* SrPt2SnSb in P21/m: r²SCAN plasma frequency ωp 4.70 eV, Fermi velocity vF (rms) 6.98 ×10⁵ m/s, electrical resistivity times electron MFP 16.3 ×10⁻¹⁶ Ω m², minimum plasma frequency 3.88 eV, largest principal plasma frequency 5.11 eV, resistivity scaling figure of merit ρλ for the best axis 13.5 ×10⁻¹⁶ Ω m²
* ZrAu6Al2 in P-3m1: r²SCAN plasma frequency ωp 4.69 eV, Fermi velocity vF (rms) 5.94 ×10⁵ m/s, electrical resistivity times electron MFP 14.5 ×10⁻¹⁶ Ω m², minimum plasma frequency 3.45 eV, largest principal plasma frequency 5.20 eV, resistivity scaling figure of merit ρλ for the best axis 12.2 ×10⁻¹⁶ Ω m²
* Ti3VN in Pm-3m: r²SCAN plasma frequency ωp 3.19 eV, Fermi velocity vF (rms) 2.80 ×10⁵ m/s, electrical resistivity times electron MFP 13.8 ×10⁻¹⁶ Ω m²
* ordered TiTa0.5Nb0.5 in Cmcm: r²SCAN plasma frequency ωp 5.73 eV, Fermi velocity vF (rms) 4.25 ×10⁵ m/s, electrical resistivity times electron MFP 6.77 ×10⁻¹⁶ Ω m², minimum plasma frequency 5.28 eV, largest principal plasma frequency 5.97 eV, resistivity scaling figure of merit ρλ for the best axis 6.22 ×10⁻¹⁶ Ω m²
* La4GaSbO in Cmcm: r2SCAN+rVV10 plasma frequency ωp 2.14 eV, Fermi velocity vF (rms) 2.75 ×10⁵ m/s, electrical resistivity times electron MFP 31.7 ×10⁻¹⁶ Ω m², minimum plasma frequency 1.76 eV, largest principal plasma frequency 2.52 eV, resistivity scaling figure of merit ρλ for the best axis 23.3 ×10⁻¹⁶ Ω m²
* SrCaCu4Al2 in P-6m2: r²SCAN plasma frequency ωp 5.85 eV, Fermi velocity vF (rms) 8.14 ×10⁵ m/s, electrical resistivity times electron MFP 12.6 ×10⁻¹⁶ Ω m², minimum plasma frequency 2.68 eV, largest principal plasma frequency 6.92 eV, resistivity scaling figure of merit ρλ for the best axis 9.31 ×10⁻¹⁶ Ω m²
* FeCo4Ir in P4/mmm: r²SCAN plasma frequency ωp 6.23 eV, Fermi velocity vF (rms) 5.15 ×10⁵ m/s, electrical resistivity times electron MFP 8.09 ×10⁻¹⁶ Ω m², minimum plasma frequency 5.93 eV, largest principal plasma frequency 6.38 eV, resistivity scaling figure of merit ρλ for the best axis 6.86 ×10⁻¹⁶ Ω m²
* Ca3Rh2As4 in C2/m: r²SCAN plasma frequency ωp 2.51 eV, Fermi velocity vF (rms) 3.93 ×10⁵ m/s, electrical resistivity times electron MFP 32.6 ×10⁻¹⁶ Ω m², minimum plasma frequency 0.91 eV, largest principal plasma frequency 3.41 eV, resistivity scaling figure of merit ρλ for the best axis 17.1 ×10⁻¹⁶ Ω m²
* HfNiCuIn in F-43m: r²SCAN plasma frequency ωp 3.92 eV, Fermi velocity vF (rms) 4.98 ×10⁵ m/s, electrical resistivity times electron MFP 16.3 ×10⁻¹⁶ Ω m²
* Y2CuAgSn2 in Pm: r²SCAN plasma frequency ωp 1.43 eV, Fermi velocity vF (rms) 3.72 ×10⁵ m/s, electrical resistivity times electron MFP 92.7 ×10⁻¹⁶ Ω m², minimum plasma frequency 1.35 eV, largest principal plasma frequency 1.52 eV, resistivity scaling figure of merit ρλ for the best axis 83.9 ×10⁻¹⁶ Ω m²
* Sc2RuAl in P4/mmm: r²SCAN plasma frequency ωp 4.53 eV, Fermi velocity vF (rms) 6.10 ×10⁵ m/s, electrical resistivity times electron MFP 15.4 ×10⁻¹⁶ Ω m², minimum plasma frequency 4.28 eV, largest principal plasma frequency 4.98 eV, resistivity scaling figure of merit ρλ for the best axis 13.7 ×10⁻¹⁶ Ω m²
* La2Ni4CuSn3 in P-4m2: r²SCAN plasma frequency ωp 3.74 eV, Fermi velocity vF (rms) 3.83 ×10⁵ m/s, electrical resistivity times electron MFP 14.5 ×10⁻¹⁶ Ω m², minimum plasma frequency 2.83 eV, largest principal plasma frequency 4.12 eV, resistivity scaling figure of merit ρλ for the best axis 12.0 ×10⁻¹⁶ Ω m²
* Ca3AgSn12 in P4/mmm: r²SCAN plasma frequency ωp 4.92 eV, Fermi velocity vF (rms) 8.42 ×10⁵ m/s, electrical resistivity times electron MFP 18.7 ×10⁻¹⁶ Ω m², minimum plasma frequency 4.66 eV, largest principal plasma frequency 5.41 eV, resistivity scaling figure of merit ρλ for the best axis 16.9 ×10⁻¹⁶ Ω m²
* Mg2Ag6Zn3 in C2/m: r²SCAN plasma frequency ωp 7.14 eV, Fermi velocity vF (rms) 11.0 ×10⁵ m/s, electrical resistivity times electron MFP 11.0 ×10⁻¹⁶ Ω m², minimum plasma frequency 6.65 eV, largest principal plasma frequency 7.44 eV, resistivity scaling figure of merit ρλ for the best axis 10.2 ×10⁻¹⁶ Ω m²
* La2In5Bi5 in C2/m: r2SCAN+rVV10 plasma frequency ωp 3.48 eV, Fermi velocity vF (rms) 5.82 ×10⁵ m/s, electrical resistivity times electron MFP 25.7 ×10⁻¹⁶ Ω m², minimum plasma frequency 2.16 eV, largest principal plasma frequency 4.27 eV, resistivity scaling figure of merit ρλ for the best axis 18.6 ×10⁻¹⁶ Ω m²
* Mg6PdAu in I4/mmm: r²SCAN plasma frequency ωp 6.71 eV, Fermi velocity vF (rms) 10.8 ×10⁵ m/s, electrical resistivity times electron MFP 12.2 ×10⁻¹⁶ Ω m², minimum plasma frequency 5.99 eV, largest principal plasma frequency 7.04 eV, resistivity scaling figure of merit ρλ for the best axis 11.4 ×10⁻¹⁶ Ω m²
* WNi2Rh in I-4m2: r²SCAN plasma frequency ωp 4.49 eV, Fermi velocity vF (rms) 3.91 ×10⁵ m/s, electrical resistivity times electron MFP 10.1 ×10⁻¹⁶ Ω m², minimum plasma frequency 4.46 eV, largest principal plasma frequency 4.50 eV, resistivity scaling figure of merit ρλ for the best axis 10.1 ×10⁻¹⁶ Ω m²
* SmCoAsO in P4/nmm: r²SCAN plasma frequency ωp 3.42 eV, Fermi velocity vF (rms) 5.53 ×10⁵ m/s, electrical resistivity times electron MFP 23.3 ×10⁻¹⁶ Ω m², minimum plasma frequency 0.54 eV, largest principal plasma frequency 4.17 eV, resistivity scaling figure of merit ρλ for the best axis 15.7 ×10⁻¹⁶ Ω m²
* LuAu3 in Pmmn: r²SCAN plasma frequency ωp 5.33 eV, Fermi velocity vF (rms) 7.96 ×10⁵ m/s, electrical resistivity times electron MFP 14.7 ×10⁻¹⁶ Ω m², minimum plasma frequency 4.80 eV, largest principal plasma frequency 5.59 eV, resistivity scaling figure of merit ρλ for the best axis 13.3 ×10⁻¹⁶ Ω m²
* BaRh2Bi2 in Fddd: r2SCAN+rVV10 plasma frequency ωp 2.12 eV, Fermi velocity vF (rms) 2.53 ×10⁵ m/s, electrical resistivity times electron MFP 30.5 ×10⁻¹⁶ Ω m², minimum plasma frequency 1.93 eV, largest principal plasma frequency 2.39 eV, resistivity scaling figure of merit ρλ for the best axis 22.7 ×10⁻¹⁶ Ω m²
* Sc6Se5S in C2/m: r²SCAN plasma frequency ωp 0.94 eV, Fermi velocity vF (rms) 2.44 ×10⁵ m/s, electrical resistivity times electron MFP 150 ×10⁻¹⁶ Ω m², minimum plasma frequency 0.78 eV, largest principal plasma frequency 1.16 eV, resistivity scaling figure of merit ρλ for the best axis 105 ×10⁻¹⁶ Ω m²
* Co5Al2GeB2 in P4/mbm: r²SCAN plasma frequency ωp 3.11 eV, Fermi velocity vF (rms) 3.66 ×10⁵ m/s, electrical resistivity times electron MFP 20.3 ×10⁻¹⁶ Ω m², minimum plasma frequency 2.09 eV, largest principal plasma frequency 4.50 eV, resistivity scaling figure of merit ρλ for the best axis 10.8 ×10⁻¹⁶ Ω m²
* LiAgBr3 in Cc: r2SCAN+rVV10 plasma frequency ωp 1.65 eV, Fermi velocity vF (rms) 2.66 ×10⁵ m/s, electrical resistivity times electron MFP 50.1 ×10⁻¹⁶ Ω m², minimum plasma frequency 1.32 eV, largest principal plasma frequency 2.11 eV, resistivity scaling figure of merit ρλ for the best axis 32.6 ×10⁻¹⁶ Ω m²
* ScSnO2 in R-3m: r²SCAN plasma frequency ωp 6.00 eV, Fermi velocity vF (rms) 13.9 ×10⁵ m/s, electrical resistivity times electron MFP 19.0 ×10⁻¹⁶ Ω m², minimum plasma frequency 1.08 eV, largest principal plasma frequency 7.30 eV, resistivity scaling figure of merit ρλ for the best axis 12.8 ×10⁻¹⁶ Ω m²